| Compound | Case | Method | Remark | Result |
|---|---|---|---|---|
| transition state in the aqueous oxidation of the Si-H bond of SiH(OH)2-H by H2O2 | 3 further explicit waters, etchant at 1 mol/L, one-step oxidation; at this point: Si-O forms, H-O forms, Si-H breaks and O-O breaks | B3LYP-D4/C-PCM | - | length of the Si–H bond to the leaving group 1.530 Å; absolute value of the imaginary frequency 467 cm⁻¹; internuclear distance of the nascent Si–O bond 1.927 Å; forming bond–leaving group bond angle 63 deg |
| dissociation step *SiF(CH<sub>3</sub>)<sub>2</sub> → *SiFCH<sub>3</sub> + *CH<sub>3</sub> on the (111) facet of Pt | - | r²SCAN+rVV10//rev-vdW-DF2 | not checked against measurements | surface reaction energy ΔE, each adsorbate in its own cell -0.66 eV |
| reconstructed a-Al<sub>2</sub>O<sub>3</sub> surface with OH, where Cl has displaced OH at 5.4 per square nanometre | recoil ejection of AlCl from the surface, kick along the outward normal to the group fragment of 1 Al and 1 Cl as a whole with ligands that it shared with its neighbours, which has 3 Al-O and 1 Cl-Al bonds to the surface and whose Al lies 3.80 Å below the highest atom, 1.11 nm² cell at 0 K, one trajectory after a recoil of 28.84 eV | r²SCAN molecular dynamics | a learned potential made the glass | potential energy change at 103.03 fs 15.27 eV |
| amorphous In-Ga oxide (In:Ga = 1:5) | O atom (neighbours Ga at 1.87 Å (which has 5 O), Ga at 1.95 Å (6 O), Ga at 2.06 Å (6 O), Ga at 2.09 Å (5 O)), defect-free, quenched sample 2, 1 eV broadening, energy scale calibrated to ZnO's measured peak | r²SCAN with a full core hole | such values missed their lab check; a learned potential made the glass | O K-edge absorption onset at a cross section of 0.25 Mb 533.17 eV; O K-edge XAS centroid (528–548 eV) 539.18 eV; E<sub>peak</sub> (O K-edge XAS, peak 1 of 2) 535.1 eV; E<sub>peak</sub> (O K-edge XAS, 2nd of 2 peaks) 538.2 eV |
| HfO<sub>2</sub>:(La,Nb) in the polar Pca2₁ phase, on 6.25% and 6.25% of cation sites respectively | lattice-matched to the polar phase's (001) plane under +2% biaxial strain, own minimum-energy orientation, cation disorder from a single Hf<sub>28</sub>La<sub>2</sub>Nb<sub>2</sub>O<sub>64</sub> SQS | LDA | not checked against measurements | min(a<sub>pc</sub>, b<sub>pc</sub>, c<sub>pc</sub>) 4.949 Å; b<sub>pc</sub> (a<sub>pc</sub> ≤ b<sub>pc</sub> ≤ c<sub>pc</sub>) 5.118 Å; max(a<sub>pc</sub>, b<sub>pc</sub>, c<sub>pc</sub>) 5.307 Å |
| O-covered InP(110) at a coverage of 0.7 O atoms/nm², starting from the clean surface | reaction O(g) → O(surface), cell area 1.47 nm² | r²SCAN+rVV10 | this method missed its lab check on metals; this coverage is unstable against its neighbours, or a lower structure was missed | ΔE<sub>r</sub> averaged over coverage from 0 to this value -4.54 eV |
| α-quartz SiO<sub>2</sub> | carbon–phosphorus complex (CO–PSi), lowest-energy configuration for each charge state | HSE06 | the supercell may bias an open shell's anisotropy; not checked against measurements | change in defect formation energy at -1.5% volumetric strain under hydrostatic deformation, charge state 0 0 meV; change in defect formation energy at +1.5% volumetric strain under hydrostatic deformation, charge state 0 2 meV; ΔE<sub>form</sub> (-2% biaxial strain, (001) plane, q = 0) 4 meV; ΔE<sub>form</sub> (+2% biaxial strain, (001) plane, q = 0) 3 meV; strain-induced shift in formation energy for the lowest-energy defect orientation, uniaxial stress along [100], -1% strain, q = 0 -24 meV; strain-induced shift in formation energy for the lowest-energy defect orientation, uniaxial stress along [100], +1% strain, q = 0 -17 meV |
| F-terminated Ge(111) with one F per top-layer Ge atom | etch step (*Ge)2GeF2 + Cl2(g) → (*Ge)GeClF2 + *GeCl (Cl2 breaking the Ge-Ge back bond; once the site has reacted with 1 F2), cell area 1.25 nm² | HSE06-D3(BJ)//r²SCAN+rVV10 | not checked against measurements; an adsorbed atom starts beneath the surface; other bonds change too | reaction energy referenced to the separated reactants -1.45 eV |